DFT results

## bimolecular surface reaction of Al(CH3)3 and MoF6 adsorbates to Al(CH3)3F and MoF5 adsorbates on the (111) face of molybdenum
harmonic transition-state theory on RPBE//rev-vdW-DF2 results
remark: the path may rise further; a lower minimum lies just before the saddle; only an estimate, as no saddle converged; further bonds break past the saddle
lg(k_f/s⁻¹) at 200 °C, site-normalised, unit coverages: 6.8
lg(k_f/s⁻¹) at 300 °C, site-normalised, unit coverages: 7.5
lg(k_f/s⁻¹) at 400 °C, site-normalised, unit coverages: 8.0

## Hf0.5Zr0.5O2 in the polar orthorhombic phase (space group Pca2_1, No. 29) with uncompensated V_O on 1.56% of O sites, (111) film, 0% biaxial strain, Hf16Zr16O63 SQS cell, homogeneous polarization switching via Pbcm with O crossing the cation planes
LDA results
remark: the same calculation in r2SCAN+rVV10 missed its lab check; real films switch at far lower fields
intrinsic E_c from the steepest slope of the path (forward): 16.0 MV/cm
intrinsic coercive field from the maximum slope of the switching path, backward: 16.3 MV/cm

## amorphous indium-gallium oxide (1:2 In:Ga), O atom (bonded to 3 In; 3.39 Å from the defect) at an O vacancy (charge +2; the missing O was bonded to 3 In and 1 Ga; nearest metals In at 2.3 Å, In at 2.3 Å, Ga at 2.5 Å, In at 2.9 Å and Ga at 3.6 Å)
r2SCAN results
remark: not checked against measurements; a learned potential made the glass; includes a lasting rearrangement of the glass; without the cell's charged background, about 0.2 eV higher per unit of positive charge; with the core hole its sign may differ
initial-state O 1s core-level shift (CLS) from the mean O binding energy in the defect-free film: 0.11 eV
initial-state O 1s core-level shift (CLS) from the same atom's binding energy in the pristine structure: 0.15 eV

## an N vacancy with added 2 F near the interface of SiO2 on GaN(1-100), 0.5 Å into the GaN from interface 1
HSE06 results
remark: one site in one model; its depth differs with its charge
integrated spin density in charge state -1: 0.00 μ_B

## OsSi (osmium monosilicide) (Pm-3m, No. 221), free-standing [111] NW (diameter 0.44 nm), 6 atoms/cell, cell formula Os3Si3, 300 K, I ∥ wire axis
r2SCAN results
remark: not checked against measurements; magnetic here, unlike the bulk, perhaps spuriously
G_ball (ΔE_F = -0.2 eV): 3.00 G₀
G_ball (ΔE_F = -0.1 eV): 3.00 G₀
G_ball (ΔE_F = +0.1 eV): 3.00 G₀
G_ball (ΔE_F = +0.2 eV): 3.26 G₀

## freestanding AlN thin film with (0001) orientation and 2 cation layers derived from the wurtzite structure (P63mc), 2×2 cell, adsorbates: OH⁻ (positive face) and H⁺ (negative face), coverage 3 per 33 Å² on each face
r2SCAN+rVV10 results
remark: not checked against measurements; it may have no barrier to the lower form; only metastable
cation interlayer relaxation Δd_1,2 vs. bulk (counted from the P+ surface): 0.4 %

## Ga2O3 in the amorphous state, O atom (bonded to 3 Ga at 1.84 to 2.01 Å), pristine structure from quench run 5
LAK on r2SCAN geometries results
remark: such values missed their lab check; a learned potential made the glass
¹⁷O quadrupolar coupling constant C_Q: 5.73 MHz

## polar orthorhombic (Pca21) ZrO2 with Y on 3.12% of the cation sites and V on 3.12% of the cation sites, zero stress, one Zr30YVO64 SQS supercell, best unconstrained minimum-energy path found for switching 32 f.u.
HSE06 on r2SCAN+rVV10 geometries results
calculated electronic band gap (at the transition state): 3.70 eV

## amorphous In-Ga-Zn oxide (In:Ga:Zn = 5:1:6), Zn atom (bonded to 4 O; 3.71 Å from the defect) at an O vacancy (charge +2; the missing O was bonded to 1 In and 3 Zn; nearest metals Zn at 2.2 Å, In at 2.3 Å, Zn at 2.3 Å, Zn at 2.9 Å and Zn at 3.7 Å)
r2SCAN results
remark: such values missed their lab check; a learned potential made the glass; includes a lasting rearrangement of the glass
⁶⁷Zn quadrupolar coupling constant C_Q: -21.1 MHz
quadrupolar asymmetry: 0.62

## reactant-side complex (gas-phase oxidative addition, RhCl(PF3) + HBr → RhHBrCl(PF3)), spin triplet
ωB97M-V//ωB97X-D3(BJ) results
remark: not checked against measurements
ΔH(298 K) relative to separated reactants: -48.1 kJ mol⁻¹

## SiCl4* dissociation into SiCl3* and Cl* on Si-terminated Mo3Si(110) with 8.9 preadsorbed C atoms per nm², 1.35 nm² surface supercell
RPBE//rev-vdW-DF2 results
remark: not checked against measurements; the surface itself rearranges; an adsorbed state may be short-lived; may include a further rebuilding of the surface
ΔE of reaction with adsorbates at infinite separation: -1.11 eV

## N vacancy close to the Si3N4/GaN interface for the two polar orientations of GaN, GaN (000-1) N-face against Si3N4, interface 2, 0.8 Å into GaN, site bonded to 3 Ga + 1 Si
TASK results
remark: one site in one model; not converged with the cell's size; the same calculation in HSE06 missed its lab check
+1/-1 CTL relative to the GaN VBM: 2.08 eV
-1/-2 CTL relative to the GaN VBM: 2.81 eV
-2/-3 CTL relative to the GaN VBM: 2.98 eV

## HfO2 (hafnium(IV) oxide) (Pca2_1, No. 29), Si–Si defect pair (Si_Hf–Si_Hf), charge -1, spin 1/2, about C1 symmetry, nucleus: Hf with 7 O at 2.05 to 2.68 Å, 3.24 Å from the atom with the most spin
HSE06 results
remark: this charge is never the stable one; the electron may be partly the host's own; the isotropic part lacks core polarization
A_iso(¹⁷⁷Hf): 12.3 MHz
axial part (A∥ − A_iso)/2 of the ¹⁷⁷Hf hyperfine tensor: 0.81 MHz

## CH3C(CH3)NCCH2_ad → CH3CCH3_ad + CH2CN_ad on NiSi(010) (Ni/Si-term., b < a < c)
optB88-vdW//rev-vdW-DF2 results
remark: the same calculation in rev-vdW-DF2 missed its lab check
activation barrier relative to the adsorbed reactant: 1.17 eV

## clean Co(0001) surface, Br atom (bonded to 3 Co of the surface; one of 3 alike) of reacted SiBr4 (split into BrSi (on Co) and 3 × Br (on Co)), at a coverage of 1.19/nm²
r2SCAN on r2SCAN+rVV10 geometries results
remark: other products may be lower
net Bader charge of the bromine atom in the ground state: -0.44 e
final-state partial charge on Br from Bader analysis, including the charge of the core hole: 0.02 e
Bader electrons gained by the adsorbate upon core-hole creation (overestimates the charge transfer): 0.65

## cleavage of the Ge–O bond by aqueous F⁻ in the Ge(OH)-OGeOH cluster model of GeO, 3 extra explicit H2O, [etchant] = 1 M, associative pathway
ωB97M-V/C-PCM//B3LYP-D4 results
remark: this method missed its lab check; no saddle was found, so a constrained structure stands in for it; in ωB97M-V/SMD it lies below a neighboring minimum, so is no barrier from that side
G(TS1) − G(separated reactants) for Ge–O formation at 25 °C: 21.4 kJ mol⁻¹